Simulation summary

Ag2AlGaS3Te (space group P1, No. 1) | HSE06 hybrid DFT | conduction-band effective mass: 0.19 m0
InBr2I (space group P63/mmc) | HSE06 hybrid DFT | conduction-band effective mass: 0.72 m0